DFT results

Crystal  System  Method  Result
ilmenite-type zinc metastannate  -  GGA-PBE  static dielectric constant ε0 16
yttrium nitride  slab cut parallel to the (001) plane, thickness of about 15 Å, with substitution of the outermost Y by Ti  GGA-PBEsol  average DOS within approximately ±0.2 eV of the Fermi level 0.311 states/eV per atom